Crystal  Case  Functional  Remark  Pd-105 anisotropic hf coupling b (A_parallel = a_iso + 2b) [MHz]
cubic diamond (C)  Pd_C, charge +1, spin 1/2, about C3v symmetry, nucleus: Pd with 12 C at 1.85 to 2.56 Å, part of the defect, 1.86 Å from the atom with the most spin  PBEsol on HSE06 geometries  transition-metal guests' couplings missed their lab check; the orbital term is left out, and may be large  -45.9
rutile TiO2  Pd_Ti, charge -1, spin 1/2, about D2h symmetry, nucleus: Pd with 6 O at 2.02 to 2.11 Å, part of the defect and with the most spin  PBEsol on HSE06 geometries  transition-metal guests' couplings missed their lab check; the orbital term is left out, and may be large  -29.6